First-principles data

compound & symmetry & expt. & functional & result \\
\hline
cubic scandium titanium nitride (ScTiN$_{2}$) & Fd$\bar{3}$m, cubic & - & DFT-r2SCAN & density 4.87 g/cm³; energy above competing phases -2 meV/atom; cohesive energy 6.64 eV/atom; states at Fermi level 0.30 per eV per atom \\
orthorhombic Br1 Mg2 P1 & Pna2$_{1}$, orthorhombic & - & DFT-r2SCAN & density 2.45 g/cm³; energy above competing phases 165 meV/atom; cohesive energy 3.03 eV/atom \\
Zn4PSe2I & I-42m & - & DFT-r2SCAN & density 5.00 g/cm³; energy above competing phases 18 meV/atom; cohesive energy 2.58 eV/atom \\
YAg2SnTe4 & R-3m & - & DFT-r2SCAN & density 6.78 g/cm³; energy above competing phases 42 meV/atom; cohesive energy 3.38 eV/atom; states at Fermi level 0.17 per eV per atom \\
monoclinic As1 Fe2 Ni1 Te2 & Pm, monoclinic & - & DFT-r2SCAN & density 6.25 g/cm³; energy above competing phases 141 meV/atom; cohesive energy 3.61 eV/atom; states at Fermi level 0.59 per eV per atom \\
RuTeS & Pbca & - & DFT-r2SCAN & density 7.65 g/cm³; energy above competing phases 64 meV/atom; cohesive energy 4.33 eV/atom \\
Li2MgSiTe2Se2 & C2 & - & r2SCAN+rVV10 & density 3.79 g/cm³; cohesive energy 3.44 eV/atom \\
cubic Ni$_{2}$ZnGa intermetallic & Fm$\bar{3}$m, cubic & - & DFT-r2SCAN & density 8.94 g/cm³; energy above competing phases 3 meV/atom; cohesive energy 3.74 eV/atom; states at Fermi level 0.50 per eV per atom \\
AcNiAl & P4/nmm & - & DFT-r2SCAN & density 7.26 g/cm³; cohesive energy 4.33 eV/atom; states at Fermi level 0.727 per eV per atom \\
tetragonal Ag8 B8 Cu1 Gd1 Hg14 Se32 & P$\bar{4}$, tetragonal & - & r2SCAN+rVV10 & density 7.19 g/cm³; energy above competing phases 72 meV/atom; cohesive energy 3.05 eV/atom \\
BaB2C2 & P4/mbm & - & DFT-r2SCAN & density 4.57 g/cm³; cohesive energy 6.23 eV/atom; states at Fermi level 0.043 per eV per atom \\
trigonal hafnium mercury tin boride (Hf$_{2}$HgSnB$_{3}$) & P$\bar{3}$m1, trigonal & - & DFT-r2SCAN & density 11.06 g/cm³; cohesive energy 5.68 eV/atom; states at Fermi level 0.382 per eV per atom \\
LiNiCuZnSb2 & I212121 & - & r2SCAN+rVV10 & density 6.85 g/cm³; energy above competing phases 127 meV/atom; cohesive energy 3.17 eV/atom; states at Fermi level 0.37 per eV per atom \\
rhombohedral In1 P1 S1 Zn1 & R3m, rhombohedral & - & r2SCAN+rVV10 & density 4.45 g/cm³; energy above competing phases 69 meV/atom; cohesive energy 3.33 eV/atom \\
MgBeAl2Si2N6 & Pc & - & DFT-r2SCAN & density 3.21 g/cm³; energy above competing phases 45 meV/atom; cohesive energy 5.65 eV/atom \\
tetragonal nickel palladium indium nitride (Ni$_{4}$Pd$_{2}$In$_{2}$N) & I4/mmm, tetragonal & - & DFT-r2SCAN & density 9.82 g/cm³; energy above competing phases 54 meV/atom; cohesive energy 4.26 eV/atom; states at Fermi level 0.46 per eV per atom \\
orthorhombic Al1 Be1 Cu7 Lu7 Pt16 & Imm2, orthorhombic & - & DFT-r2SCAN & density 15.91 g/cm³; cohesive energy 5.76 eV/atom; states at Fermi level 0.187 per eV per atom \\
monoclinic potassium hafnium titanium nitride (KHf$_{2}$Ti$_{2}$N$_{5}$) & C2/m, monoclinic & - & DFT-PBEsol & density 8.18 g/cm³; energy above competing phases 260 meV/atom; states at Fermi level 0.27 per eV per atom \\
rhombohedral Bi1 I1 O1 & R$\bar{3}$m, rhombohedral & Bi1 I1 O1 (tetragonal, P4/nmm): density = 7.92 g/cm³ (298 K) & r2SCAN+D4 & density 7.57 g/cm³ \\
LiB3N & P-3m1 & - & DFT-r2SCAN & density 2.25 g/cm³; energy above competing phases 270 meV/atom; cohesive energy 5.41 eV/atom \\
tetragonal strontium iron titanium oxide (Sr$_{3}$Fe$_{2}$TiO$_{9}$) & P4/mmm, tetragonal & - & r2SCAN+U & density 5.40 g/cm³; states at Fermi level 0.07 per eV per atom \\
orthorhombic Sb1 Se1 Si4 Ti1 Zr2 & Amm2, orthorhombic & - & DFT-r2SCAN & density 5.68 g/cm³; energy above competing phases 19 meV/atom; cohesive energy 5.21 eV/atom; states at Fermi level 0.21 per eV per atom \\
cubic Ti$_{6}$InGa intermetallic & Pm$\bar{3}$, cubic & - & DFT-PBEsol & density 5.92 g/cm³; energy above competing phases 13 meV/atom; states at Fermi level 1.19 per eV per atom \\
tetragonal titanium copper hydride (TiCuH) & P4/nmm, tetragonal & - & r2SCAN+rVV10 & density 6.16 g/cm³; energy above competing phases 41 meV/atom; cohesive energy 4.10 eV/atom; states at Fermi level 0.40 per eV per atom \\